Computed values

r2SCAN predicts that Li migration by the vacancy mechanism in Ta (space group Im-3m) (on Ta's site, paired with a vacancy of Ta) has a QB(Li, TS) from Bader charge analysis of 0.82 e, a local magnetic moment on Li in the transition state of 0 μ_B, a transition-state relaxation volume of -10.9 Å3 and a minimum Li-Ta distance at the transition state of 2.78 Å.
r2SCAN gives a Li–Li defect pair (Liᵢ–Li_{Zn}) in wurtzite ZnO (space group P6₃mc) (charge 0, atom: Li with 4 O at 1.82 to 2.04 Å, 1 Li at 2.07 Å and 3 Zn at 2.45 to 2.54 Å, part of the defect) a ground-state Bader charge of Li of 0.84 e.
r2SCAN predicts that vacancy-assisted Li migration in AlMo₃ (space group Pm-3n) (substituting for Mo, as a complex with a vacant Mo site) has a QTAIM charge of Li in the ground-state configuration of 0.84 e, a μ(Li) in the lowest-energy state of 0 μ_B, a defect-induced volume change upon relaxation, lowest-energy state of -3.2 Å3, a shortest Li-Al distance in the lowest-energy state of 2.64 Å and a shortest Li-Mo distance in the lowest-energy state of 2.72 Å.
r2SCAN gives Li migration by the interstitial mechanism in W (space group Pm-3n) a QTAIM charge of Li in the ground-state configuration of 0.74 e, a μ(Li) in the lowest-energy state of 0 μ_B, a defect-induced volume change upon relaxation, lowest-energy state of 9.5 Å3 and a shortest Li-W distance in the lowest-energy state of 2.12 Å.
r2SCAN predicts that an Li atom dissolved interstitially in amorphous TiB₂ (starting positions at the largest voids, after relaxation, mean over sites) (remark: a learned potential made the glass) has a q_Bader(Li) at the lowest-barrier saddle point of 0.81 e, a Bader volume of Li at the transition state of the easiest hop of 2.9 Å3, a magnetic moment of Li at the easiest hop's saddle of 0 μ_B and a minimum Li–neighbour separation at the saddle point of the most facile hop of 2.00 Å.
r2SCAN gives a Li interstitial defect in Ta₅N₆ (space group P6₃/mcm) a Bader charge on Li of 0.89 e, a magnetic moment on the Li atom of 0 μ_B, a relaxation volume ΔV_rel of 1.6 Å3 and a minimum Li-N distance of 2.15 Å.
r2SCAN predicts that interstitial Li (Liᵢ) diffusion in TaB₂ (space group P6/mmm) has a QB(Li, TS) from Bader charge analysis of 0.74 e, a local magnetic moment on Li in the transition state of 0 μ_B, a transition-state relaxation volume of 11.6 Å3, a minimum Li-B distance at the transition state of 1.74 Å and a minimum Li-Ta distance at the transition state of 2.09 Å.
r2SCAN predicts that a Li–Ge defect pair (Li_{Ga}–Ge_{Ga}) in wurtzite GaN (charge -1, atom: Li with 4 N at 2.01 to 2.09 Å, part of the defect) has a ground-state Bader charge of Li of 0.83 e.
r2SCAN predicts that Li migration by the interstitial mechanism in MoP (space group P-6m2) has a QTAIM charge of Li in the ground-state configuration of 0.77 e, a μ(Li) in the lowest-energy state of 0 μ_B, a defect-induced volume change upon relaxation, lowest-energy state of 7.3 Å3, a shortest Li-P distance in the lowest-energy state of 2.03 Å and a shortest Li-Mo distance in the lowest-energy state of 2.48 Å.
r2SCAN predicts that vacancy-assisted Li migration in AlRh (space group Pm-3m) (substituting for Al, as a complex with a vacant Al site) has a QTAIM charge of Li in the ground-state configuration of 0.84 e, a μ(Li) in the lowest-energy state of 0 μ_B, a defect-induced volume change upon relaxation, lowest-energy state of -8.6 Å3, a shortest Li-Rh distance in the lowest-energy state of 2.60 Å and a shortest Li-Al distance in the lowest-energy state of 2.92 Å.
r2SCAN predicts that Li on Mg's site next to Sc on Mg's site in MgO (space group Fm-3m) (charge 0, atom: Li with 6 O at 2.09 to 2.24 Å, part of the defect) has a ground-state Bader charge of Li of 0.86 e.
r2SCAN gives substitutional Li on the Ti site in amorphous Ti₃₈B₂₅N₃₇ (sample mean, one value per site) (remark: a learned potential made the glass) a Bader charge on the Li atom of 0.88 e, an atomic volume of Li from Bader analysis of 3.0 Å3, a magnetic moment on Li of 0 μ_B and a dNN of Li of 2.00 Å.